When L21 YAg$_2$In (r2SCAN structure) is calculated with LAK + Boltzmann transport with a constant mean free path (remark: the same calculation in r2SCAN missed its lab check; the mean Hall coefficient's sign depends on the scattering that is assumed), the low-field Hall coefficient R$_0$ at T = 295 K is 0.063 ×10⁻¹⁰ m³/C.
We ran HSE06 + Boltzmann transport with a constant relaxation time on SrGaGe (space group P6$_3$/mmc) (r2SCAN structure) (remark: the same calculation in r2SCAN missed its lab check on Hall coefficients for a constant mean free path; the mean Hall coefficient's sign depends on the scattering that is assumed) and found that its weak-field ordinary Hall coefficient at 295 K with the magnetic field along the a axis is -4.33 ×10⁻¹⁰ m³/C, its weak-field ordinary Hall constant at 295 K for a c-axis field (positive if hole-like) is -2.31 ×10⁻¹⁰ m³/C and its orientation-averaged normal Hall coefficient at 295 K (low field, negative for n-type conduction) is -3.66 ×10⁻¹⁰ m³/C.